DFT results

Task: estimate the HSE06 result for the oxygen vacancy with 2 adjacent Hf replaced by 2 Al near the interface between amorphous HfO2 and amorphous In2O3 (in the amorphous HfO2, 0.0 Å away from interface 1) (remark: one site in one model; one charge is only metastable; this method missed its lab check).
Answer: E(+2/+1) − E_V, with E_V of amorphous In2O3 2.15 eV